{"compound": "Rb2CdCr2O8·2H2O", "space_group": "P-1, no. 2", "method": "r2SCAN", "average atomic basin volume of rubidium from Bader analysis [Å³]": 25.6, "average atomic basin volume of cadmium from Bader analysis [Å³]": 14.5, "average atomic basin volume of chromium from Bader analysis [Å³]": 7.3, "average atomic basin volume of oxygen from Bader analysis [Å³]": 17.5, "average atomic basin volume of hydrogen from Bader analysis [Å³]": 1.8}
{"compound": "barium silver tin sulfide (BaAg2SnS4)", "space_group": "I222, no. 23", "method": "r2SCAN", "average atomic basin volume of silver from Bader analysis [Å³]": 22.0, "average atomic basin volume of barium from Bader analysis [Å³]": 27.2, "average atomic basin volume of tin from Bader analysis [Å³]": 17.4, "average atomic basin volume of sulfur from Bader analysis [Å³]": 28.6}